First-principles data

| Crystal | System | Functional | Shortest bond from adsorbate Si to surface Cu [Å] |
|---|---|---|---|
| SiH3 on the bare copper (111) surface | intact molecule, surface coverage 1.14 nm^-2 | rev-vdW-DF2 | 2.43 |